Computed values

* tetragonal ZrTi3O8 in I-42m, tetragonal: DFT-r2SCAN theoretical band gap 2.95 eV